Ag5Cr2F12 (space group P-1) by DFT-r2SCAN -> bulk modulus 46 GPa
monoclinic La4Sb3S (space group P2/c) by r2SCAN+rVV10 -> formation energy -1.7 eV per atom
tetragonal Ti2MoAu (space group P4/mmm) by DFT-r2SCAN -> formation energy -0.4 eV per atom
CuAlTeS (space group Cc), (110) surface by DFT-r2SCAN -> surface energy 0.4 J/m²
monoclinic Ca5VO6 (space group C2/m) by DFT-r2SCAN -> bulk modulus 125 GPa
triclinic KCdGeAs2 (space group P-1) by DFT-r2SCAN -> density 4.64 g/cm³, energy above competing phases -20 meV/atom, cohesive energy 2.71 eV/atom
TaW8 (space group I4/mmm) by DFT-r2SCAN -> width of the hyperbolic range of photon energy 0.00 eV, chroma C* 3, lightness L* 79, redness a* 1, yellowness b* 3, least plasma energy over polarisations 6.53 eV
ThOTe (space group P4/nmm) by HSEsol -> formation energy -2.9 eV per atom
monoclinic Ti2Si2O7 (space group C2/m), wavelength: 589 by HSE06 with independent particles, at long wavelengths -> long-wave refractive index by independent particles on HSE06's bands 1.79, long-wave birefringence by independent particles on HSE06's bands 0.080
MgCd4O5 (space group P3m1) by DFT-r2SCAN -> volume 15 Å³ per atom
tetragonal Cs3Ni2F7 (space group I4/mmm) by r2SCAN+U -> shear modulus 23 GPa, Young's modulus 59 GPa
orthorhombic AgMgGaTe3 (space group C2221), temperature: 300 by r2SCAN+rVV10 -> lattice thermal conductivity in its best direction at 300 K by the Boltzmann equation in r2SCAN 2.03 W/(m K), mean lattice thermal conductivity with one isotope of each element at 300 K by the Boltzmann equation in r2SCAN 1.81 W/(m K), share of the heat-carrying phonons' scattering that is by four-phonon collisions in r2SCAN with dispersion forces at 300 K 22.9 %, free path beyond which half of the heat is carried at 300 K by the Boltzmann equation in r2SCAN 75.0 nm, lattice thermal conductivity along a at 300 K by the Boltzmann equation in r2SCAN 1.92 W/(m K), lattice thermal conductivity along b at 300 K by the Boltzmann equation in r2SCAN 1.44 W/(m K)